First-principles data

Cd4 K1 P3 [No. 166], biaxial ε∥ = -3%, (0001) plane; PET-OMAD-S (machine-learned potential); lowest ω_opt(Γ) (< 0 if imaginary): 42.15 cm⁻¹
Al4 Cu3 Ni5 [No. 156], under an applied pressure of 10 GPa; EAM (force field); mean atomic volume: 11.9 A^3/atom